First-principles data

Within r2SCAN+rVV10, the 1L PtSe2/Zn (10-10) interface is found to have a vacuum level change (sheet-covered minus bare surface) of 0.428 eV.
the 1L α-In2Se3 (octahedral In down)/Zn (10-10) interface was studied in r2SCAN+rVV10, where its vacuum level change (sheet-covered minus bare surface) equals -0.523 eV.